Computed values

Q: What does r2SCAN give for hexagonal Hf₇B₁₀N₂ [P6̄m2]?
A: The mass per unit volume is 11.79 g/cc, the energy above the convex hull of competing phases is 28 meV per atom, the cohesive energy per atom is 7.33 eV/atom and the Fermi-level density of states is 0.19 per eV per atom.

Task: estimate the r2SCAN result for rhombohedral Zr₃C [R3̄m].
Answer: rigidity modulus 46 GPa and Young's modulus 122 GPa

Task: estimate the r2SCAN result for cubic LiAlO₂ [Fd3̄m].
Answer: mass per unit volume 3.46 g/cc, energy above the convex hull of competing phases 9 meV per atom and cohesive energy per atom 5.67 eV/atom
Measurements on LiAlO2 (phase not stated) find a density of 2.55 g/cm³.

Task: estimate the r2SCAN result for an orthorhombic CuTcO₄(1 1 2) slab [Cmcm].
Answer: H₂O adsorption energy at a metal or metalloid cation site -0.64 eV, NH₃ adsorption energy at a metal or metalloid cation site -1.09 eV and ΔΔE_ads(H₂O − NH₃) at a metal/metalloid ion site 0.45 eV

Task: estimate the r2SCAN result for monoclinic SrNi₂In₂ [C2/m].
Answer: magnetic moment 0.00 Bohr magnetons per atom

Q: What does HSE06 give for tetragonal Pb₂ThO₄ [I4/mmm]?
A: The theoretical electronic band gap is 2.82 eV.

Q: What does HSE06 give for triclinic K₁₅Ga₇Al₈O₂₈(NH₂)F₃ [P1]?
A: The theoretical min. direct gap is 5.07 eV, the theoretical fundamental gap including spin–orbit effects is 5.05 eV and the energy above the convex hull of competing phases is 23 meV per atom.

Task: estimate the r2SCAN result for a tetragonal Ir₆BeGa₄Si(1 0 6) slab [P4mm].
Answer: surface energy γ 1.39 J m⁻²

Task: estimate the r2SCAN result for a hexagonal AlSb(101̄0) slab [P6₃mc].
Answer: surface energy γ 0.70 J m⁻²

Task: estimate the r2SCAN result for monoclinic Ca₂Ag₃AuZr₂O₈ [P2].
Answer: rigidity modulus 32 GPa and Young's modulus 87 GPa

Q: What does HSE06 give for Ag2SnF6 [P-31m]?
A: The theoretical electronic band gap is 3.10 eV.

Task: estimate the r2SCAN+rVV10 result for rhombohedral ReCl₃ [R3̄m].
Answer: rigidity modulus 9 GPa and Young's modulus 22 GPa

Task: estimate the HSEsol result for monoclinic Cs₂₀BiAs₃S₁₆F₈ [Cm].
Answer: cell volume per atom 35.1 Å³ per atom

Task: estimate the r2SCAN result for LuCo [Pm-3m].
Answer: mass per unit volume 11.04 g/cc, energy above the convex hull of competing phases -50 meV per atom, cohesive energy per atom 4.74 eV/atom and Fermi-level density of states 0.31 per eV per atom

Q: What does r2SCAN give for Sn5O6 [P21]?
A: The formation energy from the elements is -1.50 eV/atom.

Q: What does r2SCAN give for rhombohedral Ti₂Se₃S [R3̄m]?
A: The cell volume per atom is 21.9 Å³ per atom.

Q: What does r2SCAN give for trigonal MoHg₇P₁₃ [P3̄]?
A: The formation energy from the elements is 0.10 eV/atom.

Q: What does HSE06 give for 8H-SiC?
A: The theoretical min. direct gap is 3.86 eV, the mass per unit volume is 3.24 g/cc and the energy above the convex hull of competing phases is -276 meV per atom.
As measured, SiC (3C, F-43m) has a smallest direct gap of 6.0 eV (298 K). As measured, SiC (hexagonal, P63mc) has a density of 3.2 g/cm³ (300 K).

Task: estimate the r2SCAN result for hexagonal Ac₃MnSi₅ [P6̄2m].
Answer: incompressibility 79 GPa

Q: What does r2SCAN give for Ac2Mo3O12 [C2/c]?
A: The magnetic moment is 0.00 Bohr magnetons per atom.

Q: What does r2SCAN+U give for trigonal Mg₂VO₃ [P3̄m1]?
A: The incompressibility is 172 GPa.

Task: estimate the HSE06 result for RHO-type zeolite SiO₂.
Answer: theoretical electronic band gap 7.53 eV
In the lab, SiO2 (quartz, P3121) shows a band gap of 9.0 eV (approximate).

Q: What does r2SCAN give for trigonal Ta₉Bi₂N₄ [P3̄]?
A: The magnetic moment is 0.00 Bohr magnetons per atom.

Task: estimate the r2SCAN+rVV10 result for triclinic K₁₂(AsO₅)(AsO₄)₃ [P1].
Answer: theoretical electronic band gap 3.68 eV